Computed values

| crystal | symmetry | system | method | a-axis lattice constant [angstrom] | c-axis length [angstrom] | average distance from the dopant site to its 6 nearest neighbors [angstrom] | atomic volume change ΔΩ/Ω_0 [%] |
|---|---|---|---|---|---|---|---|
| MgSnGe₂O₆ | R3 | Bi on the Ge site (Bi_Ge) (site 2 of 2), 1 in 8 | DFT-r2SCAN | 5.128 | 17.19 | 2.343 | -8.509 |